Simulation summary

Q: What does HSE06 + spin-orbit coupling give for holes in Ca2SnO4 in Cmce?
A: The Seebeck coefficient at 300 K (doping 1e+18 per cm³) is 744 μV/K, the Seebeck coefficient at 300 K (doping 1e+19 per cm³) is 546 μV/K, the Seebeck coefficient at 300 K (doping 1e+20 per cm³) is 349 μV/K and the Seebeck coefficient at 300 K (doping 1e+21 per cm³) is 161 μV/K.

Task: estimate the HSE06 + spin-orbit coupling result for electrons in In₂Te₅(I) in No. 9.
Answer: Seebeck coefficient at 300 K (doping 1e+21 per cm³) -17 μV/K

Q: What does HSE06 + spin-orbit coupling give for holes in Ag₂MgO₄ in No. 88?
A: The Seebeck coefficient at 300 K (doping 1e+18 per cm³) is 704 μV/K, the Seebeck coefficient at 300 K (doping 1e+19 per cm³) is 506 μV/K, the Seebeck coefficient at 300 K (doping 1e+20 per cm³) is 311 μV/K and the Seebeck coefficient at 300 K (doping 1e+21 per cm³) is 143 μV/K.

Q: What does r²SCAN + spin-orbit coupling give for holes in BiSb₃Te₆ in No. 8 (remark: The undoped crystal's own electrons and holes change the coefficient by 10 μV/K or more up to 10¹⁸ per cm³ at 300 K, up to 10¹⁹ at 600 K and up to 10²⁰ at 900 K, and the second set's often at heavier doping and lower temperature too. Those values hang on the gap, and on giving electrons and holes the same relaxation time. r2SCAN usually makes a gap too narrow. HSE06 gives these bands a gap of 0.12 eV)?
A: The Seebeck coefficient at 300 K (doping 1e+21 per cm³) is 27 μV/K.

Task: estimate the HSE06 hybrid DFT result for holes in ClPrTe in No. 129.
Answer: Seebeck coefficient at 300 K (doping 1e+21 per cm³) 28 μV/K

Task: estimate the HSE06 + spin-orbit coupling result for holes in CuGaSe₄Si in No. 82.
Answer: Seebeck coefficient at 300 K (doping 1e+18 per cm³) 551 μV/K, Seebeck coefficient at 300 K (doping 1e+19 per cm³) 364 μV/K, Seebeck coefficient at 300 K (doping 1e+20 per cm³) 222 μV/K and Seebeck coefficient at 300 K (doping 1e+21 per cm³) 111 μV/K

Q: What does HSE06 + spin-orbit coupling give for holes in BLiSi₂ in No. 137?
A: The Seebeck coefficient at 300 K (doping 1e+20 per cm³) is 49 μV/K.

Q: What does HSE06 + spin-orbit coupling give for holes in Al₂Ge₂Sr₃ in No. 71?
A: The Seebeck coefficient at 300 K (doping 1e+21 per cm³) is -6 μV/K.